DFT results

At the r2SCAN+rVV10 level, Mo2Tc (P-3m1, #164) shows a heat of formation of 0.1 eV/atom.

At the Boltzmann transport at a constant relaxation time (r2SCAN's bands fitted to HSE06's, with spin-orbit coupling) level, Li2LaScMg2Sb4 (P-3m1, #164) (temperature: 300, bands: hse06, doping: 20) shows a CRTA Seebeck coefficient α at a p-type carrier density of 10²⁰ cm⁻³ and 300 K of 51 uV/K, a hole conductivity effective mass m*c (p = 10²⁰ cm⁻³, T = 300 K) of 0.45 m0 and a Fermi surface complexity factor at 300 K for a hole concentration of 10²⁰ cm⁻³ of 0.8.

At the r2SCAN level, Cs2Ba3O (Pmmn) shows a reflectance difference between polarizations at 633 nm of 5 points, an average interband ε2 from 800 to 2500 nm of 10.8, an average C_abs/V of a small sphere in water (λ = 700–1350 nm) of 29.8 μm² per μm³ and an average C_abs/V of a small sphere in water (λ = 400–700 nm) of 45.4 μm² per μm³.

According to r2SCAN+rVV10, LaBN2 (Cmc21, #36) has a magnetic moment per atom of 0.0 μ_B/atom.